o-Hf₀.₅Zr₀.₅O₂ (Pca2_1) anion-doped with S on 6.25% of the anion sublattice, stress-free, one quasi-random Hf16Zr16O60S4 cell, uniform polarization reversal with the polar and spacer layers swapping roles
functional: HSE06 on r²SCAN+rVV10 geometries
calculated energy gap (at the transition state): 3.87 eV

8-formula-unit BaZrO₃ perovskite supercell with 1 Ga substituted for Zr and 1 F for O, lowest arrangement found, stress-free, space group P1
functional: GGA-PBEsol
remark: not checked against measurements; its symmetry isn't settled
calculated energy gap: 3.18 eV

perovskite CaTiO₃ with 1 Sc substituting for Ti and 1 H interstitial per 8 formula units, lowest arrangement found, stress-free, space group P1
functional: GGA-PBEsol
remark: not checked against measurements
calculated energy gap: 2.37 eV

cubic rocksalt (B1) AlN with strontium and zirconium substituting 4.17% and 4.17% of the cations, respectively, stress-free, one quasi-random Al44Sr2Zr2N48 cell
functional: GGA-PBEsol
remark: the same calculation in HSE06 missed its lab check
calculated energy gap (counting any defect levels): 2.41 eV

Pca2₁ HfO₂ with 6.25% Na on cation sites, compensated by vacancies on 4.69% of O sites, stress-free, one quasi-random Hf30Na2O61 cell
functional: HSE06 on r²SCAN+rVV10 geometries
remark: not checked against measurements
calculated energy gap (counting any defect levels): 5.56 eV

an antiparallel bilayer of GaSe-type AlSe on SnS2 in AbC BaaB stacking, sites lettered from the bottom, anions in capitals, strained to a common lattice
functional: LDA
remark: not checked against measurements
calculated energy gap: 0.59 eV

Al-doped tetragonal (P42/nmc) ZrO₂ with Al on 12.5% of cation sites and compensating vacancies on 3.12% of O sites, clamped to the polar phase's (111) plane at -2% biaxial strain, in its own lowest orientation, one quasi-random Zr28Al4O62 cell
functional: HSE06 on r²SCAN+rVV10 geometries
remark: not checked against measurements; the tetragonal cell is distorted, and is tetragonal only on average
calculated energy gap (counting any defect levels): 5.39 eV

layered hexagonal AlN co-doped with 8.33 cat% Mg and 8.33 cat% Sn, held flat, stress-free, one quasi-random Al40Mg4Sn4N48 cell
functional: GGA-PBEsol
remark: the same calculation in HSE06 missed its lab check
calculated energy gap (counting any defect levels): 2.04 eV